Calculated properties

We ran DFT (PBEsol) on Sm2IrAg (space group P21/m) and found that its E_f is -0.52 eV per atom.
When Li2SrSn2Te4 (space group R-3m) is calculated with DFT (r2SCAN), the K0 is 36 GPa.
We ran DFT (r2SCAN) on a TiNi3-type ThPd3(10-11) slab and found that its surface energy σ is 1.50 J/m^2.
When KNiVO4 (space group R-3) is calculated with r2SCAN+U, the K0 is 66 GPa.
When a V2TcFe(211) slab (space group Fm-3m) is calculated with DFT (r2SCAN), the WF is 4.07 eV.
We ran DFT (r2SCAN) on a ThWCoSi2(311) slab (space group Cccm) and found that its surface energy σ is 1.74 J/m^2.
We ran DFT (r2SCAN) on a (001)-oriented surface of bridgmanite (magnesium metasilicate) and found that its surface energy σ is 1.09 J/m^2.
We ran DFT (r2SCAN) on a ZrRh2SnSb2(001) slab (space group P-4m2) and found that its adsorption energy of intact H2 (r²SCAN) is -0.30 eV.
When Sr10Ce2Cu3O6N6 (space group C2/m) is calculated with DFT (r2SCAN), the surface energy for the energetically favored orientation and termination is 0.58 J/m^2 and the work function of the most stable termination of the lowest-energy surface is 2.07 eV.
When CaY8MgSi6O26 (space group P3) is calculated with DFT (r2SCAN), the E_f is -3.54 eV per atom.
When a CuAlSi2P4(010) slab (space group Pc) (slab: large) is calculated with the study of adsorption in HSE06 (starting from r2SCAN's structures), the E_ads(H) from HSE06 is -0.41 eV.
We ran DFT (r2SCAN) on TcFe2Pd5 (space group I4/mmm) and found that its maximum local magnetic moment is 3.48 Bohr magnetons, its saturation magnetization is 0.00 T, its magnitude of the spin polarisation of the Fermi-level density of states is 0.00 % and its energetic preference for ferromagnetism over the lowest-lying alternative ordering is -43 meV per magnetic atom.